Computed values

Q: What does r²SCAN give for LiCuAl (P3m1)?
A: The hyperbolic bandwidth is 0.00 eV, the chroma C* is 6, the CIELAB L* is 76, the redness (a*) is 3, the CIELAB b* is -5 and the plasma energy (minimum over polarisation directions) is 5.85 eV.

Task: estimate the r²SCAN result for Sr<sub>2</sub>PdC<sub>3</sub> (P4/mmm).
Answer: highest Γ-point phonon frequency without LO–TO splitting 1652 cm-1 and wavenumber of the softest optical phonon -62 cm-1

Task: estimate the r²SCAN result for TaRuGe (Pnma).
Answer: magnetization M 0.0 Bohr magnetons per atom

Q: What does Boltzmann equation in r²SCAN, with B's mass set to 69.7 give for cubic BAs (F-43m) (temperature: 300, mass of: B, mass: 69.7)?
A: The wave-like tunneling fraction of the lattice thermal conductivity at 300 K from the Boltzmann transport equation in r2SCAN with the mass of one element altered is 0.0 %, the Γ<sub>4ph</sub>/Γ<sub>total</sub> of heat-carrying phonons at 300 K (r2SCAN, BTE, mass of one element changed) is 3 %, the phonon MFP at 50% κ<sub>L</sub> accumulation at 300 K from the r2SCAN BTE with the atomic mass of one element modified is 113.5 nm, the lattice thermal conductivity along the a axis at 300 K from the Boltzmann transport equation in r2SCAN with the atomic mass of one element changed is 110.47 W/(m K), the phonon thermal conductivity along the b axis at T = 300 K from r²SCAN Boltzmann transport calculations with the mass of one atomic species modified is 110.47 W/(m K) and the lattice thermal conductivity along the c axis at 300 K (BTE, r2SCAN, one element's mass modified) is 110.47 W/(m K).

Q: What does HSE give for PbInBSe<sub>4</sub> (I-4)?
A: The calculated minimum vertical gap between the valence and conduction bands is 2.30 eV.

Task: estimate the HSE result for Zn2(SeO3)Cl2 (P21/c).
Answer: calculated minimum vertical gap between the valence and conduction bands 5.69 eV

Task: estimate the PBEsol, Reuss's bound at 300 K result for SmPdP (P63/mmc).
Answer: PBEsol-calculated K<sub>Reuss</sub> at 300 K 115 GPa

Q: What does r²SCAN give for rubidium metatitanate (I4mm)?
A: The volume per atom is 18 A^3/atom.

Q: What does r²SCAN give for dicalcium stannate (Pbam) (gap: HSE06, wavelength: 589, thickness: 500)?
A: The calculated Kane parameter E<sub>p</sub> for the transition across the lowest direct bandgap is 0.00 eV.

Q: What does r²SCAN+rVV10 with independent particles and HSE06's gap, where absorption reaches 1 per μm give for niobium(IV) oxychloride (Fddd) (gap: HSE06, wavelength: 420, thickness: 500) (remark: by direct transitions alone, 0.15 eV above the indirect gap)?
A: The photon energy at α = 1 × 10⁴ cm⁻¹ is 1.98 eV.

Q: What does r²SCAN+rVV10 give for Ba3Cd2Sb4 (C2/m)?
A: The plasmonic quality factor −ε<sub>1</sub>/ε<sub>2</sub> at 1064 nm is 0.00, the optical reflectance for 1064 nm light is 32 %, the T<sub>vis</sub> (daylight, 10 nm thick film) is 29 % and the ΔR between polarizations at 1064 nm is 4 points.

Q: What does r²SCAN give for RbPd<sub>4</sub>Si<sub>4</sub> (I4/m)?
A: The volume per atom is 18 A^3/atom.

Q: What does r²SCAN give for ZrWTc<sub>2</sub> (Fm-3m)?
A: The crystal density is 12.10 g/cm^3, the decomposition energy (negative if stable) is -39 meV per atom, the cohesive energy is 6.85 eV per atom and the DOS at the Fermi level is 0.28 per eV per atom.

Task: estimate the r²SCAN, of the electrons alone, at long wavelengths result for Rb<sub>2</sub>Na<sub>3</sub>Nb<sub>5</sub>O<sub>15</sub> (R3c).
Answer: double refraction 0.094 and refractive index 2.215

Q: What does HSE06, on the structure from r²SCAN give for CaBrO<sub>2</sub>(ClO<sub>2</sub>) (C2)?
A: The electronic contribution to the relative permittivity at the HSE06 level is 2.80.

Q: What does GGA-PBEsol give for Ti<sub>4</sub>GaC<sub>3</sub> (R-3m)?
A: The 300 K nanowire resistivity for a square cross section 8 nm on a side is 32.2 μΩ-cm.